Computed values

Calculations on the (001) surface plane of SrPtGe (space group #198) (13.2 Å film) with HSE06 (remark: doubtful: it includes the strain energy of another functional's geometry) yield a surface energy of 1.07 J/m2.

Calculations on the (101) surface plane of Ga2Sn2Bi (space group #139) (11.2 Å film) with TM (remark: doubtful: it includes the strain energy of another functional's geometry) yield a surface energy of 0.60 J/m2.

With r²SCAN, we obtain for the (010) surface of Ti5WGe2Si2 (space group Cmmm) (8.7 Å film) a surface energy of 1.31 J/m2.

Calculations on the (101) surface plane of Ca3MgAg2 (space group #123) (10.4 Å film) with PBEsol yield a surface energy of 0.80 J/m2.

With r²SCAN, we obtain for the (101) surface plane of LaRhNiSnAs (space group #129) (11.9 Å film) a surface energy of 1.05 J/m2.

Calculations on the (101) surface plane of La4RhPd (space group #124) (9.5 Å film) with r²SCAN yield a surface energy of 0.74 J/m2.

With PBEsol, we obtain for the (100) surface of LaRhNiAl2 (space group P4/nmm) (8.5 Å film) a surface energy of 1.56 J/m2.

Calculations on the (100) surface plane of CuIn5 (space group #140) (10.4 Å film) with HSE06 (remark: doubtful: it includes the strain energy of another functional's geometry) yield a surface energy of 0.52 J/m2.

With r²SCAN, we obtain for the (100) surface plane of Cd3S2Te (space group #44) (8.5 Å film) a surface energy of 0.35 J/m2.

With r²SCAN, we obtain for the (010) surface plane of Ga3AlN2As2 (space group #8) (8.9 Å film) a surface energy of 0.01 J/m2.

Calculations on the (100) surface plane of Ni4Zn3Ge (space group #139) (7.7 Å film) with LDA (remark: doubtful: it includes the strain energy of another functional's geometry) yield a surface energy of 2.21 J/m2.

Calculations on the (001) surface plane of Ti2VC2 (space group #12) (16.6 Å film) with PBEsol yield a surface energy of 2.74 J/m2.

Calculations on the (010) surface plane of Sb3Te2Se2 (space group #12) (10.7 Å film) with HISS (remark: doubtful: it includes the strain energy of another functional's geometry) yield a surface energy of 0.23 J/m2.

With HSE06, we obtain for the (10-10) surface of LiRhSe2 (space group P-3m1) (6.5 Å film) (remark: doubtful: it includes the strain energy of another functional's geometry) a surface energy of 0.81 J/m2.

Calculations on the (11-20) surface plane of β-ThSi2 (12.3 Å film) with GAM yield a surface energy of 1.22 J/m2.

Calculations on the (010) surface of Ba2PtSi (space group Amm2) (5.0 Å film) with SG4 (remark: doubtful: it includes the strain energy of another functional's geometry) yield a surface energy of 0.48 J/m2.

Calculations on the (010) surface of NbRu4CuAl4 (space group Amm2) (6.3 Å film) with HSE06 (remark: doubtful: it includes the strain energy of another functional's geometry) yield a surface energy of 2.35 J/m2.

Calculations on the (110) surface plane of L10 TaIr (8.1 Å film) with r2SCAN+SOC yield a surface energy of 3.15 J/m2.

Calculations on the (110) surface plane of VMo (space group #129) (10.8 Å film) with r²SCAN yield a surface energy of 2.90 J/m2.

With PBEsol, we obtain for the (100) surface plane of SrPdZnGa2 (space group #119) (6.6 Å film) a surface energy of 0.97 J/m2.

With PBEsol, we obtain for the (010) surface plane of monoclinic EuI2 (8.1 Å film) a surface energy of 0.31 J/m2.

With r²SCAN, we obtain for the (110) surface of PtCu4 (space group I4/mmm) (3.9 Å film) a surface energy of 1.83 J/m2.

Calculations on the (101) surface plane of Sc3CuAl2 (space group #123) (15.3 Å film) with WC (remark: doubtful: it includes the strain energy of another functional's geometry) yield a surface energy of 1.67 J/m2.

With SevenNet-l3i5 (machine-learned potential), we obtain for the (001) surface plane of Ti5C4O (space group #71) (15.2 Å film) a surface energy of 3.16 J/m2.